Calculated properties

formula; space group; system; functional; result
trigonal LiSrVF6; P-31c; -; r2SCAN meta-GGA; "volumetric mass density 3.53 g/cm^3; signed distance to the hull of all other phases (positive above) 10 meV per atom; cohesive energy (E_coh) 5.07 eV per atom"
orthorhombic Ba11(CN2)2N6; Pnn2; -; r2SCAN meta-GGA; net spin moment 0.00 μB per atom
monoclinic PtTeI2(11-1) slab; P21/m; -; r²SCAN+rVV10; surface energy γ 0.24 J m⁻²
benjaminite Ag3Bi7S12; -; -; HSE06 hybrid DFT; calculated energy band gap 1.13 eV
orthorhombic K3InP2; Ibam; -; HSE06 hybrid DFT; "electronic contribution to the dielectric constant 5.59; min. optical phonon freq. (Γ point) 54 cm⁻¹; highest zone-centre vibrational frequency including the LO shift 286 cm⁻¹"
orthorhombic CdZn2S3; Cmc21; -; r2SCAN meta-GGA; net spin moment 0.00 μB per atom
cubic Ca3GeN; Pm-3m; -; r2SCAN meta-GGA; "shear modulus 43 GPa; Young's modulus 104 GPa"
triclinic Ca13Pr2; P-1; -; r2SCAN meta-GGA; V/N 42.4 Å3/atom
hexagonal Ca5P3F; P63/mcm; -; r²SCAN+rVV10; "volumetric mass density 2.75 g/cm^3; signed distance to the hull of all other phases (positive above) -24 meV per atom; cohesive energy (E_coh) 4.37 eV per atom"
Cd3ZnS4; P-43m; -; DD-RSH-CAM with spin-orbit coupling; calculated energy band gap 2.90 eV
Cd4TeSe3; P-43m; -; B3LYP; V/N 32.0 Å3/atom
orthorhombic ZnAlON; Pmc21; -; r²SCANh; V/N 11.0 Å3/atom
tetragonal NiGaCrO4; P4122; -; r²SCAN+U; calculated min. direct gap 3.32 eV
Ti4N3; R-3m; -; r2SCAN meta-GGA; "r2SCAN pairing gap variation over the Fermi surface, with spin-orbit correction if any 52 %; intrinsic London penetration depth from r²SCAN, with any correction for spin-orbit coupling 67 nm; intrinsic coherence length ξ0 (r²SCAN, SOC-corrected where applicable) 118 nm; product λ⟨ω²⟩ of EPC constant and mean square phonon frequency in r2SCAN, with any SOC correction 949 meV²; logarithmic average phonon frequency ω_log in r2SCAN, including any spin-orbit correction 34.7 meV; Jd (clean limit) 19.2 MA/cm²"
orthorhombic Y3Au7Si4; Immm; -; r2SCAN meta-GGA; bulk modulus K 126 GPa
WRh2Zn; P4/mmm; -; r²SCAN, from the Fermi surface; direction-averaged plasma frequency 6.49 eV
rhombohedral Zn3Al2SeS5; R3; -; r²SCAN+rVV10; net spin moment 0.00 μB per atom
tetragonal Zr3SnO8; I-42m; -; HSE06 hybrid DFT; V/N 11.3 Å3/atom
Gd2Ni2O5; Cc; temperature: 300; r²SCAN+U; "r2SCAN+U BTE 4ph share of heat-carrying phonon scattering at T = 300 K 4.0 %; r2SCAN+U BTE phonon MFP at 50% thermal conductivity accumulation at 300 K 41.3 nm"
hexagonal GdCdGa; P-62m; -; r2SCAN meta-GGA; "shear modulus 51 GPa; Young's modulus 123 GPa"
orthorhombic InGeAs; Imm2; -; r²SCAN+rVV10; net spin moment 0.00 μB per atom
rhombohedral Sb8Se3; R-3m; -; r²SCAN+D4; "shear modulus 23 GPa; Young's modulus 56 GPa"
tetragonal La2InO2(103) slab; I4/mmm; -; r2SCAN meta-GGA; surface energy γ 0.67 J m⁻²
BiScTeO6; P-31c; -; r2SCAN meta-GGA; net spin moment 0.00 μB per atom
hexagonal SrCuP; P63/mmc; -; HSE06, intrinsic part, bands filled at 300 K; "σSH (HSE06) 0 ħ/e S/cm; HSE06 spin Hall conductivity with spin polarization parallel to the spin current 0 ħ/e S/cm"
triclinic BGGS; P1; -; r²SCAN with independent particles and HSE06's gap, at long wavelengths; "static birefringence Δn (IPA) 0.049; static refractive index in the independent-particle approximation 2.30"
orthorhombic Ca2NiAlO5; Ima2; -; r²SCAN, with independent particles; "thin-film extinction coefficient (k) at λ = 248 nm 0.34; film refractive index at 248 nm 1.87"
monoclinic KBiO2; C2/c; -; HSE06 hybrid DFT; calculated energy band gap 2.87 eV
cubic ordered Mg0.75Zn0.25Te; P-43m; temperature: 300; Boltzmann equation in the hybrid HSE06; "orientationally averaged κph at T = 300 K from the BTE with HSE06 force constants 11.29 W/(m K); smallest principal value of the HSE06 BTE lattice thermal conductivity tensor at 300 K 11.29 W/(m K); max/min LTC anisotropy at 300 K (DFT-HSE06 + BTE) 1.00; mean relative phonon linewidth at 300 K (BTE, HSE06) 1.00 %; coherence fraction κC/κL at 300 K (HSE06, BTE) 1.00 %"
Li4Zn(PO4)2; P21/c; -; r²SCAN+U; "shear modulus 37 GPa; Young's modulus 93 GPa"
rhombohedral NaCrSe2; R-3m; -; r2SCAN meta-GGA; "volumetric mass density 4.67 g/cm^3; signed distance to the hull of all other phases (positive above) -96 meV per atom; cohesive energy (E_coh) 3.51 eV per atom"
tetragonal Ta4N5; I4/m; -; Eliashberg theory (on r²SCAN's linear response, with PBEsol's spin-orbit correction); "coherence length ξ of the defect-free superconductor 34 nm; product λ⟨ω²⟩ of EPC constant and mean square phonon frequency in r2SCAN, with any SOC correction 850 meV²; logarithmic average phonon frequency ω_log in r2SCAN, including any spin-orbit correction 9.5 meV"